{"compound": "monoclinic CuCdAlTe3", "space_group": "Cm", "method": "hybrid DFT (HSE06)", "calculated widest band gap in the vicinity of the Fermi level [eV]": 1.465, "calculated energy separation between the highest filled and lowest empty states [eV]": 1.465}
{"compound": "tetragonal MgNiSi", "space_group": "P4/nmm", "system": "Cu(Ni), 1 in 8", "method": "hybrid DFT (HSE06)", "density of states N(E) averaged over approximately EF ± 0.4 eV [states/eV per atom]": 0.366}